[r2SCAN] ScMn2(010) surface (space group Cmcm): γ_surf = 1.68 J/m^2
[r2SCAN+rVV10] Sc2Ge (space group Pnma), (103) surface: γ_surf = 1.62 J/m^2